Simulation summary

At the r2SCAN on HSE06 geometries level, a beryllium–beryllium defect pair (Be_{B}–Be_{B}) in hexagonal boron nitride (at the measured lattice, charge +1, spin 3/2, about C1 symmetry, nucleus: N with 1 B at 1.43 Å and 2 Be at 1.58 to 1.62 Å, with the most spin) shows a C_Q(¹⁴N) of 5.38 MHz and a net unpaired spin inside the atomic Voronoi polyhedron of 0.728 electrons.

At the hybrid DFT (HSE06) level, an yttrium–vacancy defect pair (Y_{Al}–V_{O}) in corundum (alumina) (total magnetization (μB): 1 for q = +3, 0 for q = +2) (remark: from an extrapolated curve; such values missed their lab check) shows a lattice relaxation energy in charge state +3, starting from the relaxed structure of charge state +2 of 1.29 eV and a HR factor, q = +3, starting at the q = +2 geometry of 20.